DFT results

normal Si-Si bond near the interface between Si(001) and SiO₂, 0.2 Å into the amorphous SiO2 from interface 2, total charge 0, reaction: Si-Si + H2O → Si-OH + H-Si by HISS + transition-state theory with a kT/h prefactor (remark: one path at one site in one model; the bonds that change differ from those named; an end point may not be fully relaxed; not checked against measurements) -> log10 of the ZPE-corrected forward rate constant in s⁻¹ at 125 °C -17.1, log10 of the ZPE-corrected forward rate constant in s⁻¹ at 400 °C -4.6, log10(k_rev/s⁻¹) with zero-point energy correction at 125 °C -12.7, log10(k_rev/s⁻¹) with zero-point energy correction at 400 °C -2.0
O vacancy near the SiO₂/4H-SiC interface on the polar basal-plane faces, 0.9 Å into the amorphous SiO2 from interface 1, the Si face, (0001), of 4H-SiC against SiO2, total charge 0, reaction: Si-Si + H2O → Si-OH + H-Si by r²SCAN+rVV10 + transition-state theory with a kT/h prefactor (remark: one path at one site in one model; the bonds that change differ from those named; an end point may not be fully relaxed; more than one step, with one saddle converged; not checked against measurements) -> log10 of the ZPE-corrected forward rate constant in s⁻¹ at 125 °C -9.6, log10 of the ZPE-corrected forward rate constant in s⁻¹ at 400 °C -0.2, log10(k_rev/s⁻¹) with zero-point energy correction at 125 °C -12.9, log10(k_rev/s⁻¹) with zero-point energy correction at 400 °C -2.1